We ran r2SCAN+rVV10 on KGa3SnP4 in P3m1 and found that its net spin moment is 0.00 Bohr magnetons per atom.
When Rh4Pd4Ge in I4/mmm is calculated with r²SCAN, the modulus of rigidity is 71 GPa and the E is 192 GPa.
When a (101)-oriented surface of marcasite ferrous disulfide (spin polarization neglected) is calculated with r²SCAN, the E_vac − E_VBM is 4.95 eV.
When BaCaSbI in R3m is calculated with r2SCAN with the gap of HSE06, with independent particles, the extinction coefficient κ of the film at a wavelength of 193 nm is 1.41 and the film refractive index at 193 nm is 1.72.
We ran AMSET without the carriers' screening of phonons (r2SCAN's bands fitted to HSE06's, with spin-orbit coupling) on Ba3MgTe2S3 in P63/m (temperature: 600, bands: hse06, carriers: electrons, doping: 19) and found that its AMSET-calculated electron mobility μ_e at 600 K is 44 cm²/(V s), its AMSET electron mobility along the second-best axis at 600 K is 0.0 cm²/(V s), its POP share of the total electron scattering rate at 600 K (pure crystal) is 83 %, its inverse electron lifetime due to polar phonons in the impurity-free crystal at 600 K is 202.1 per ps, its electron mobility at n = 10¹⁹ cm⁻³ and 600 K (AMSET) is 40 cm²/(V s) and its electrical conductivity at an electron concentration of 10¹⁹ cm⁻³ and 600 K (AMSET) is 64 S/cm.
We ran r²SCAN on a (11-24)-oriented surface of ordered ReGe0.5Si0.5 in P-6m2 and found that its surface energy per unit area is 2.18 J/m2.
When Mg2Ga4Al in I4/mmm is calculated with r²SCAN, the ΔE_f is -0.11 eV atom⁻¹.
We ran r2SCAN+rVV10 on DyHS in P63/mmc and found that its mean atomic volume is 14.8 Å³ per atom.
We ran r2SCAN+rVV10 on Ca2SnSiO4I2 in P-1 and found that its net spin moment is 0.00 Bohr magnetons per atom.
When La3AlO6 in Cmc21 is calculated with r2SCAN, at 300 K with vibrations, the mean atomic volume at T = 300 K (r²SCAN, lattice vibrations included) is 15.73 Å³ per atom.
We ran r²SCAN on Au2InSb in Pm and found that its K_0 is 79 GPa.
When CuAl2-type iron distannide is calculated with phonons alone in PBEsol, with the spins held in order, at 300 K, the intrinsic (phonon-limited) resistivity ρ at 300 K is 35.13 uOhm cm and the phonon-limited electron mean free path at 300 K is 19.1 nm.
When Y3BiAl2O9 in P21/c is calculated with r²SCAN, the ΔE_f is -3.25 eV atom⁻¹.
We ran r²SCAN on Ca3BeO in Pm-3m and found that its K_0 is 52 GPa.
We ran r2SCAN+rVV10 on MgHgSi2As4 in I-4 and found that its ΔE_f is -0.23 eV atom⁻¹.
We ran r²SCAN on TiAl4 in I4/m and found that its ΔE_f is -0.23 eV atom⁻¹.
We ran r2SCAN+U on RbTlVO3 in P21/m (remark: the magnetic order is undecided) and found that its maximum on-site magnetic moment is 0.72 Bohr magnetons, its saturation magnetization is 0.10 T and its energy by which FM order is favored over the best competing order is 0.0 meV per magnetic atom.
We ran r²SCAN on Se2S in C2 and found that its ΔE_f is 0.04 eV atom⁻¹.
We ran r2SCAN+DMFT at 600 K on Cu7O8 in Immm (double counting: following, bands: r2scan, kelvin: 600) and found that its change in resistivity ρ on lowering the assumed scattering rate from Γ to Γ/10 is 21 % and its electronic thermal conductivity κ_e in the paramagnetic state at 600 K from DMFT is 3.1 W m⁻¹ K⁻¹.
We ran r²SCAN on PrFeN2 in Cmcm (remark: 4f moments left out) and found that its maximum on-site magnetic moment is 2.95 Bohr magnetons, its saturation magnetization is 0.00 T and its energy by which FM order is favored over the best competing order is -647 meV per magnetic atom.
When CsNiO2 in I-42d is calculated with a learned potential, on a structure that the potential relaxed and DFT didn't, the volume after relaxation with a machine-learning interatomic potential instead of DFT is 17.18 Å³ per atom, the energy of formation ΔE_f from a machine-learned interatomic potential at the geometry optimized with that potential rather than DFT is -1.191 eV atom⁻¹ and the ΔE_MLIP vs. competing phases (MLIP-relaxed, not DFT-relaxed) is 136 meV atom⁻¹.
When orthorhombic Ca2Si in Pnma is calculated with HSE, the calculated direct band gap is 0.71 eV. Experiment gives Ca2Si (Pnma) a band gap of 0.9 eV (298 K).
When Na6Bi2Mg2HgCdO12 in P2 is calculated with r²SCAN, the ΔE_f is -1.65 eV atom⁻¹.
When YTc2 in Pnma is calculated with r2SCAN, harmonic, the min. optical phonon freq. at Γ (DFT-r2SCAN, neg. if imag.) is 46 cm-1, the maximum Γ-point phonon frequency ω_max (r²SCAN, no non-analytic term correction) is 264 cm-1, the softest cell-doubling zone-boundary phonon in r2SCAN (imaginary frequencies given as negative) is -33 cm-1, the wavenumber of the largest imaginary mode at the r²SCAN level (written as negative, 0 if absent) is -33 cm-1 and the maximum phonon energy ħω_max (r²SCAN) is 264 cm-1.
When Fe2Al3Ti5N10 in P3m1 is calculated with r²SCAN, the mean atomic volume is 10.0 Å³ per atom.
We ran r²SCAN on NdPdSn in P-62m and found that its K_0 is 95 GPa.
When a (100)-oriented surface of FeCo2Ni3Pt3 in Imm2 is calculated with r²SCAN, the surface energy per unit area is 2.19 J/m2.
We ran r2SCAN+DMFT at 600 K with a fixed double counting on FeCoSi4 in Cmce (double counting: fixed, bands: r2scan, kelvin: 600) and found that its change in resistivity ρ on lowering the assumed scattering rate from Γ to Γ/10 is 69 %.
When MgTa4O11 in C2 is calculated with HSE, the calculated energy band gap is 4.15 eV.
When a (11-1)-oriented surface of Rb3MoN3 in C2/m is calculated with r²SCAN, the surface energy per unit area is 0.29 J/m2.
When AcRhC2 in P41 (temperature: 300) is calculated with r²SCAN, the LTC in the direction of easiest heat flow at 300 K from the phonon Boltzmann equation at the r2SCAN level is 10.56 W m⁻¹ K⁻¹, the isotope-pure κ_ph at T = 300 K, averaged over directions (BTE, r2SCAN) is 9.96 W m⁻¹ K⁻¹, the proportion of heat-carrying phonon scattering due to four-phonon interactions in an r2SCAN BTE calculation at 300 K is 4.0 %, the phonon MFP at 50% of cumulative κ_L at 300 K from the Boltzmann transport equation with r2SCAN is 56.9 nm, the r2SCAN phonon thermal conductivity in the a direction at 300 K from Boltzmann transport theory is 10.56 W m⁻¹ K⁻¹ and the κ_lat,b (300 K, BTE, r2SCAN) is 10.56 W m⁻¹ K⁻¹.
We ran r²SCAN on Cu6WO12 in R-3 and found that its net spin moment is 0.00 Bohr magnetons per atom.